Within r2SCAN, a (101) slab of RbIF (about 8 Å thick (on the ordered crystal's own axes), with Na for the outermost Rb) is found to have a computed Eg (direct) of 1.790 eV.
Within HSE06, the K₂CdGeSe₄ (001) surface in I4̄2m (16.9 Å film) is found to have a computed Eg (direct) of 0.599 eV.